ZrAl$_{2}$BaO$_{6}$ (space group #121) by DFT (PBE) => m$_{h}$* (harmonic average over directions) 1.021 mₑ
PdCa$_{4}$O$_{6}$ (space group #167) by r2SCAN meta-GGA (remark: doubtful) => m$_{h}$* (harmonic average over directions) 1.948 mₑ